Calculated properties

An In atom (with a share of the trapped electrons; neighbours O at 2.17, 2.30, 2.33 and 2.58 Å; nearest metal In at 3.02 Å; 1.56 Å from the defect) at an O vacancy holding one H (charge -1; as H on metal; the missing O was bonded to 2 In and 1 Ga; nearest metals In at 1.6 Å, In at 2.1 Å, Ga at 2.4 Å, Zn at 3.6 Å and In at 3.9 Å) in amorphous InGaZnO_x (In/Ga/Zn molar ratio 10/1/1) was studied in r²SCAN ΔSCF (remark: not checked against measurements; a learned potential made the glass; it may ionize in a larger cell; metals trap two of the electrons, and in HSE06 such forms are almost never as stable as charge +1; without the cell's charged background, about 0.2 eV higher per unit of positive charge), where its In 3d core-level shift (CLS) from the mean In binding energy in the pristine film equals -0.14 eV.
Within HSE06 ΔSCF on r²SCAN geometries, an In atom (neighbours O at 2.08, 2.08, 2.11, 2.12 and 2.24 Å; nearest metal Ga at 2.91 Å; 2.49 Å from the defect) at an O vacancy (charge +2; the missing O was bonded to 2 In and 1 Ga; nearest metals Ga at 2.2 Å, In at 2.5 Å, Ga at 2.5 Å, In at 2.9 Å and In at 3.5 Å) in a-InGaO (In:Ga = 1:2) (remark: not checked against measurements; a learned potential made the glass; without the cell's charged background, about 0.2 eV higher per unit of positive charge) is found to have an In 3d core-level shift (CLS) from the mean In binding energy in the pristine film of -0.16 eV.
Within r²SCAN ΔSCF, an In atom (neighbours O at 2.02, 2.14, 2.16, 2.21 and 2.25 Å; nearest metal Ga at 3.27 Å) in amorphous InGaZnO_x (In/Ga/Zn molar ratio 1/2/1) (undefected host, quenched structure no. 6) (remark: not checked against measurements; a learned potential made the glass) is found to have an In 3d core-level shift (CLS) from the mean In binding energy in the pristine film of 0.03 eV.
Within LAK ΔSCF on r²SCAN geometries, an In atom (neighbours O at 2.07, 2.09, 2.14, 2.15 and 2.24 Å; nearest metal Zn at 2.92 Å; 2.34 Å from the defect) at an O vacancy (charge +2; the missing O was bonded to 2 In and 1 Zn; nearest metals Zn at 2.3 Å, In at 2.3 Å, In at 2.5 Å, Zn at 3.0 Å and Zn at 3.1 Å) in amorphous In-Zn oxide (In:Zn = 5:1) (remark: not checked against measurements; a learned potential made the glass; without the cell's charged background, about 0.2 eV higher per unit of positive charge) is found to have an In 3d core-level shift (CLS) from the mean In binding energy in the pristine film of 0.35 eV.
An In atom (with a share of the trapped electrons; neighbours O at 2.09, 2.20 and 2.21 Å; nearest metal In at 2.80 Å; 2.71 Å from the defect) at interstitial H (charge -1; as a hydroxyl; nearest metals Ga at 2.3 Å, Ga at 2.6 Å, In at 2.7 Å, Ga at 2.8 Å and Ga at 3.1 Å) in amorphous In-Ga oxide (In:Ga = 1:5) was studied in LAK ΔSCF on r²SCAN geometries (remark: not checked against measurements; a learned potential made the glass; metals trap two of the electrons, and in HSE06 such forms are almost never as stable as charge +1; without the cell's charged background, about 0.2 eV higher per unit of positive charge), where its In 3d core-level shift (CLS) from the mean In binding energy in the pristine film equals -0.60 eV.
An In atom (neighbours O at 2.10, 2.14, 2.15 and 2.20 Å; H at 1.84 Å; nearest metal Zn at 3.00 Å; 1.84 Å from the defect) at interstitial H (charge -1; as H on metal; nearest metals In at 1.8 Å, Ga at 1.9 Å, Zn at 2.5 Å, Zn at 3.2 Å and In at 3.3 Å) in amorphous InGaZnO_x (In/Ga/Zn molar ratio 2/1/3) was studied in r²SCAN ΔSCF (remark: not checked against measurements; a learned potential made the glass; usually not the lowest form at this charge; includes a lasting rearrangement of the glass; without the cell's charged background, about 0.2 eV higher per unit of positive charge), where its In 3d core-level shift (CLS) from the mean In binding energy in the pristine film equals 0.01 eV.
An In atom (with a share of the trapped electrons; neighbours O at 2.18, 2.20, 2.28, 2.45 and 2.45 Å; nearest metal Ga at 2.65 Å; 4.14 Å from the defect) at interstitial H (charge -1; as a hydroxyl; nearest metals Ga at 2.4 Å, Zn at 2.6 Å, In at 2.8 Å, Ga at 3.0 Å and Ga at 3.1 Å) in amorphous In-Ga-Zn oxide (In:Ga:Zn = 2:3:1) was studied in LAK ΔSCF on r²SCAN geometries (remark: not checked against measurements; a learned potential made the glass; metals trap two of the electrons, and in HSE06 such forms are almost never as stable as charge +1; includes a lasting rearrangement of the glass; without the cell's charged background, about 0.2 eV higher per unit of positive charge), where its In 3d core-level shift (CLS) from the mean In binding energy in the pristine film equals -0.06 eV.
An In atom (with a share of the trapped electrons; neighbours O at 2.11, 2.22 and 2.27 Å; nearest metal Zn at 2.72 Å; 1.88 Å from the defect) at an O vacancy holding one H (charge -1; as H on metal; the missing O was bonded to 3 In and 1 Zn; nearest metals Zn at 1.8 Å, In at 1.9 Å, Zn at 2.0 Å, In at 2.8 Å and In at 3.7 Å) in amorphous In-Zn oxide (In:Zn = 1:3) was studied in r²SCAN ΔSCF (remark: not checked against measurements; a learned potential made the glass; it may ionize in a larger cell; metals trap two of the electrons, and in HSE06 such forms are almost never as stable as charge +1; includes a lasting rearrangement of the glass; without the cell's charged background, about 0.2 eV higher per unit of positive charge), where its In 3d core-level shift (CLS) from the mean In binding energy in the pristine film equals -0.03 eV.
A metal with a share of the trapped electrons at an O vacancy (charge 0) in amorphous In-Ga oxide (In:Ga = 3:1) was studied in r²SCAN ΔSCF (remark: not checked against measurements; a learned potential made the glass; most sites may ionize in a larger cell; some sites aren't minima in HSE06; some sites include a lasting rearrangement of the glass), where its ΔEB(In 3d) relative to the In average in the defect-free film (mean of the 14 sites coordinated to 5 O) equals -0.32 eV.
Within HSE06 ΔSCF, an In atom (bonded to 6 O at 2.12 to 2.23 Å; 1.2 Å from the defect's centre; 2.2 Å into the amorphous InGa3Zn2O8 from the interface) at a Ga vacancy with added 3 H (charge +3; spin moment 1 μB; 2.4 Å into the amorphous InGa3Zn2O8 from the interface) in a stack of a-HfO2-coated a-InGa3Zn2O8 (remark: atoms' shifts narrowly missed their lab check; one small model of the interface; the mean of any spin-split line; includes a wider rearrangement of the stack; an unsure alignment; atoms move off their sites) is found to have an In 3d binding energy shift relative to the average inside the defect-free amorphous InGa3Zn2O8 of 0.86 eV.
Within LAK ΔSCF on r²SCAN geometries, an In atom (with a share of the trapped electrons; neighbours O at 2.12, 2.20, 2.34 and 2.50 Å; nearest metal Ga at 2.67 Å; 1.83 Å from the defect) at an O vacancy holding one H (charge -1; as H on metal; the missing O was bonded to 1 In, 1 Ga and 1 Zn; nearest metals Ga at 1.5 Å, In at 1.8 Å, Zn at 2.3 Å, In at 3.4 Å and Ga at 3.6 Å) in amorphous In-Ga-Zn oxide (In:Ga:Zn = 1:4:1) (remark: not checked against measurements; a learned potential made the glass; metals trap two of the electrons, and in HSE06 such forms are almost never as stable as charge +1; without the cell's charged background, about 0.2 eV higher per unit of positive charge) is found to have an In 3d core-level shift (CLS) from the mean In binding energy in the pristine film of -0.36 eV.
An In atom (bonded to 1 H at 1.91 Å and 5 O at 2.08 to 2.37 Å; bonded to the added H; 2.6 Å into the amorphous InGaZnO4 from the interface) at an O vacancy with added H (charge +1; 1.0 Å into the amorphous InGaZnO4 from the interface) in a stack of amorphous SiO2 on amorphous InGaZnO4 (model 2) was studied in r²SCAN ΔSCF on HSE06 geometries (remark: atoms' shifts narrowly missed their lab check; one small model of the interface; includes a wider rearrangement of the stack), where its In 3d binding energy shift relative to the average inside the defect-free amorphous InGaZnO4 equals 0.45 eV.
An In atom (with a share of the trapped electrons; neighbours O at 2.12, 2.14 and 2.16 Å; nearest metal Zn at 2.54 Å; 2.86 Å from the defect) at interstitial H (charge -1; as a hydroxyl; nearest metals Zn at 2.3 Å, In at 2.6 Å, Ga at 2.8 Å, In at 2.9 Å and Zn at 3.0 Å) in amorphous InGaZnO_x (In/Ga/Zn molar ratio 5/1/3) was studied in r²SCAN ΔSCF (remark: not checked against measurements; a learned potential made the glass; it may ionize in a larger cell; metals trap two of the electrons, and in HSE06 such forms are almost never as stable as charge +1; without the cell's charged background, about 0.2 eV higher per unit of positive charge), where its In 3d core-level shift (CLS) from the mean In binding energy in the pristine film equals -0.49 eV.
An In atom (neighbours O at 2.07, 2.08, 2.11, 2.22, 2.32 and 2.39 Å; nearest metal Ga at 2.98 Å) in amorphous InGaZnO_x (In/Ga/Zn molar ratio 1/1/2) (undefected host, quenched structure no. 7) was studied in LAK ΔSCF on r²SCAN geometries (remark: not checked against measurements; a learned potential made the glass), where its In 3d core-level shift (CLS) from the mean In binding energy in the pristine film equals -0.28 eV.
An In atom (with a share of the trapped electrons; neighbours O at 2.06, 2.21, 2.41 and 2.42 Å; nearest metal In at 2.85 Å; 2.13 Å from the defect) at an O vacancy with one H 2.1 Å away (charge -1; as H on metal; the missing O was bonded to 2 In, 1 Ga and 1 Zn; the metals nearest to the vacant site are In at 1.3 Å, In at 2.1 Å, Ga at 2.3 Å, Zn at 2.7 Å and Ga at 3.4 Å) in amorphous InGaZnO4 cooled from the melt at 3 K/ps was studied in HSE06 ΔSCF on r²SCAN geometries (remark: not checked against measurements; a learned potential made the glass; metals trap two of the electrons, and in HSE06 such forms are almost never as stable as charge +1; without the cell's charged background, about 0.2 eV higher per unit of positive charge), where its In 3d core-level shift (CLS) from the mean In binding energy in the pristine film equals -0.32 eV.
In on the Ga site paired with O on the N site in GaN (gallium nitride) (charge +1, atom: In with 3 N at 2.08 to 2.09 Å and 1 O at 2.17 Å, part of the defect) was studied in r²SCAN ΔSCF (remark: such values missed their lab check, which had only other elements), where its In 3d core-level binding energy shift relative to substitutional In on the Ga site in charge state 0 equals 0.88 eV, its initial-state contribution to the In 3d core-level shift relative to substitutional In on the Ga site in charge state 0 equals 0.82 eV and its final-state contribution to the In 3d core-level shift relative to In on the Ga site in charge state 0 equals 0.06 eV.